Calculated properties

* AgAsS2 (space group No. 4): r²SCAN+SOC spin splitting of the valence band 28 meV, spin splitting Δ_CB 2 meV, k-linear conduction-band spin-splitting coefficient 0.09 eV Å
* CaLa2ZrO6 (space group R3): r²SCAN+SOC spin splitting of the valence band 19 meV, spin splitting Δ_CB 23 meV, k-linear conduction-band spin-splitting coefficient 0.10 eV Å
* La2BiCuS5 (space group No. 62): r²SCAN+SOC spin splitting of the valence band 0.00 meV, linear-in-k valence-band spin-splitting parameter 0.00 eV Å, spin splitting Δ_CB 0.00 meV, k-linear conduction-band spin-splitting coefficient 0.00 eV Å
* Zn2(AsO4)(OH) (space group No. 58): r²SCAN+SOC spin splitting of the valence band 0.00 meV, linear-in-k valence-band spin-splitting parameter 0.00 eV Å, spin splitting Δ_CB 0.00 meV, k-linear conduction-band spin-splitting coefficient 0.00 eV Å
* Ba2SiSe4 (space group No. 40): r²SCAN+SOC spin splitting of the valence band 0.00 meV, linear-in-k valence-band spin-splitting parameter 0.18 eV Å, spin splitting Δ_CB 0.00 meV
* BaCuScSe3 (space group P21/m): r²SCAN+SOC spin splitting of the valence band 0.00 meV, linear-in-k valence-band spin-splitting parameter 0.00 eV Å, spin splitting Δ_CB 0.00 meV, k-linear conduction-band spin-splitting coefficient 0.00 eV Å
* KNaHfO3 (space group No. 15): r²SCAN+SOC spin splitting of the valence band 0.00 meV, linear-in-k valence-band spin-splitting parameter 0.00 eV Å, spin splitting Δ_CB 0.00 meV, k-linear conduction-band spin-splitting coefficient 0.00 eV Å
* CuTe2Br (space group P21/c): r²SCAN+SOC spin splitting of the valence band 0.00 meV, linear-in-k valence-band spin-splitting parameter 0.00 eV Å, spin splitting Δ_CB 0.00 meV, k-linear conduction-band spin-splitting coefficient 0.00 eV Å